Task: estimate the DFT (PBEsol) result for Cs3Rb2AuBi2 (R-3m, no. 166).
Answer: atomic volume 43.6 Å3/atom

Q: What does hybrid DFT (HSE06) give for a C-for-As substitution in Ba2CdAsBi (Cmc2_1, no. 36) (substituted fraction x = 1/6)?
A: The calculated energy gap between occupied and unoccupied states is 0.000 eV.

Q: What does SOGGA give for a (110)-oriented surface of Pd4Ni5 (I4/mmm, no. 139) (11.0 Å thick) (remark: doubtful: it includes the strain energy of another functional's geometry)?
A: The surface formation energy is 2.05 J/m².

Q: What does DFT (PBEsol) give for Mg2PtAg2Pd (Pm, no. 6)?
A: The average DOS within approximately ±0.4 eV of the Fermi level is 0.298 states/eV per atom and the mixing energy relative to Mg2PtPd3 and Mg2PtAg3 in the Cmmm structure is -19.20 meV/atom.

Task: estimate the DFT (r2SCAN) result for the (10-10) surface of La2Pd4InAl (P-3m1) (3.9 Å film) (remark: doubtful).
Answer: work function 3.09 eV

Task: estimate the DFT (r2SCAN) result for Sr2RuCoSi2 (P-4m2).
Answer: C33 29.28 GPa, C44 18.19 GPa, Hill-averaged Poisson ratio 0.179, longitudinal wave velocity of the polycrystalline aggregate 4.160 km s⁻¹, polycrystalline shear wave velocity 2.602 km s⁻¹ and Debye temperature from elastic wave velocities 294.6 K

Q: What does HSE12 give for a neutral Al vacancy (3-fold site) in PtAl3 (Cmcm) (32-atom cell)?
A: The average DOS within approximately ±0.4 eV of the Fermi level is 0.257 states/eV per atom.

Task: estimate the DFT (PBEsol) result for a (11-20)-oriented surface of PtNi2Si4 (R-3m, no. 166) (9.2 Å thick).
Answer: surface formation energy 1.72 J/m²